DFT results

| Compound | Case | Functional | Bader charge on the adsorbate (net) [e] | Adsorption-induced work function change [eV] | Maximum harmonic vibrational wavenumber of the adsorbate [cm^-1] |
|---|---|---|---|---|---|
| CF2C(O)O adsorbed on Ir(111) precovered with 5.8 O per nm² | 1.03 nm² cell | rev-vdW-DF2 | -0.72 | 0.23 | 1356 |